DFT results

zinc-blende GaP, Mg_Ga–O_P, charge -2, atom: P with 3 Ga at 2.32 to 2.34 Å and 1 Mg at 2.58 Å, 2.6 Å from the defect
functional: PBEsol ΔSCF on r2SCAN geometries
remark: such values missed their lab check, which had only other elements; one k-point can split like atoms by about 0.3 eV
core-level P 2p binding-energy shift (relative to the perfect crystal): -1.00 eV